Q: What does r2SCAN ΔSCF on r2SCAN+rVV10 geometries give for a C atom (bonded to 2 H, N and C; one of 2 alike) of intact adsorbed HNEt2 on surface-hydroxylated m-HfO2(-111) (2.3 OH_t and 2.3 OH_br per nm²) (coverage 0.76 per nm²) (remark: not checked against measurements)?
A: The core-level C 1s binding-energy shift (relative to C bonded to 2 H, N and C in gaseous HNEt2) is -0.53 eV, the initial-state part of the C 1s shift (relative to C bonded to 2 H, N and C in gaseous HNEt2) is 0.68 eV and the final-state (screening) part of the C 1s shift (relative to C bonded to 2 H, N and C in gaseous HNEt2) is -1.21 eV.

Q: What does r2SCAN ΔSCF on HSE06 geometries give for a C atom (bonded to 1 C at 1.56 Å and 3 Si at 1.91 to 1.94 Å; 1.7 Å from the defect's centre; 6.3 Å into the 4H-SiC from the interface at the Si face (0001) of 4H-SiC) at a Si vacancy (charge +1; spin moment 1 μB; 5.8 Å into the 4H-SiC from the interface at the Si face (0001) of 4H-SiC) in a stack of SiO2/4H-SiC (polar faces) (remark: atoms' shifts narrowly missed their lab check; one small model of the interface; the mean of any spin-split line; atoms move off their sites)?
A: The C 1s binding energy shift with respect to the average in the interior of defect-free 4H-SiC is 1.03 eV.

Q: What does PBEsol ΔSCF on r2SCAN+rVV10 geometries give for a C atom (in C2H5; bonded to 3 H and C) of the adsorbed product of the step ZnEt* → Zn* + Et* (earlier: ZnEt2 dissociates at its bond to Et) on bare (-111) surface of monoclinic ZrO2 (coverage 0.75 per nm²) (remark: not checked against measurements; the product may have lower forms)?
A: The C 1s XPS binding-energy shift relative to C bonded to 3 H and C in gaseous diethylzinc (DEZ) is -1.05 eV.

Q: What does HSE06 ΔSCF on r2SCAN+rVV10 geometries give for a C atom (in C5H5F3O2; bonded to 3 H and C) of reacted trifluoroacetylacetone (enol) (turned into C6H8F3O2 (with CH3 from the slab, on Si)) on (101)-oriented α-cristobalite SiO2 with surface concentrations of 2.4 × 10¹⁴ OSi(CH3)3/cm² and 2.4 × 10¹⁴ OH/cm² (coverage 0.61 per nm²) (remark: not checked against measurements; one of several forms of this termination; other products may be lower)?
A: The core-level C 1s binding-energy shift (relative to C bonded to 3 H and C in gaseous Htfac) is -1.57 eV.

Q: What does PBEsol ΔSCF on r2SCAN+rVV10 geometries give for a C atom (bonded to 3 H and In; C-In 2.11 Å) of intact adsorbed InMe3 on AlN(0001) with 0.75 F per top-layer Al atom (coverage 1.00 per nm²) (remark: not checked against measurements; the slab has an unscreened polarization field; partly dissociated, with a bond stretched by over 18%; at best metastable, as a reacted form is lower; a bond of the surface opens)?
A: The ΔE_B(C 1s) relative to gas-phase TMIn (C bound to 3 H and In) is 1.28 eV.

Task: estimate the RPBE ΔSCF on r2SCAN+rVV10 geometries result for a C atom (in C5H4; bonded to H and 2 C, and to Ru of the surface; C-C 1.47 to 1.48 Å, C-surface Ru 2.10 Å; one of 2 alike) of the adsorbed product of the step C5H5* → C5H4* + H* (earlier: Cp is adsorbed alone) on clean Ru(0001) surface (coverage 0.99 per nm²) (remark: not checked against measurements; the product may have lower forms).
Answer: core-level C 1s binding-energy shift (relative to C bonded to H and 2 C in gaseous CpH, C-C 1.35 to 1.46 Å, after adding the adsorbate-free surface's work function) -1.69 eV

Task: estimate the HSE06 ΔSCF on r2SCAN+rVV10 geometries result for a C atom (in C9H24HfN3; bonded to 3 H and N; one of 3 alike) of the adsorbed product of the step O-H* + Hf(NEtMe)4 → O-Hf(NEtMe)3* + HNEtMe on Si(100)-(2×1), with one OH and one H on each dimer, and every OH on the same side of the row (coverage 0.85 per nm²) (remark: not checked against measurements; the surface is metastable, as it has a lower form; the product may have lower forms).
Answer: core-level C 1s binding-energy shift relative to C bonded to 3 H and N in gaseous Hf(NEtMe)4, a mean over 4 such atoms -0.28 eV

Q: What does PBEsol ΔSCF on r2SCAN+rVV10 geometries give for a C atom (in C9H21O3Ti; bonded to H, O and 2 C; one of 3 alike) of the adsorbed product of the step Ti(OiPr)4 → Ti(OiPr)3* + OiPr* on bare TiN(100) (coverage 0.86 per nm²) (remark: not checked against measurements; not fully relaxed in its magnetic state; the product may have lower forms; the hole is probably overscreened in this small cell)?
A: The core-level C 1s binding-energy shift (relative to C bonded to H, O and 2 C in gaseous Ti(OiPr)4, after adding the adsorbate-free surface's work function) is -1.22 eV.